{"formula": "Ni2MgCa2O6", "sg": "Amm2, orthorhombic", "xc": "DFT (r2SCAN)", "remark": "doubtful: the cell and its end members may not have kept one structure", "E_mix (ref. Ca3Ni2O6 and Mg3Ni2O6, both I4/mmm) [meV/atom]": 2.662}
{"formula": "Ca3Mg3Ni4O12", "sg": "Cmmm", "xc": "SevenNet-l3i5 (machine-learned potential)", "remark": "doubtful: the cell and its end members may not have kept one structure", "E_mix (ref. Ca3Ni2O6 and Mg3Ni2O6, both I4/mmm) [meV/atom]": 15.29}